DFT results

r²SCAN gives tetragonal TiMoN2 (space group P4/mmm, no. 123) a worst-axis resistivity scaling figure of merit ρ0 × λ of 7.58 ×10⁻¹⁶ Ω m².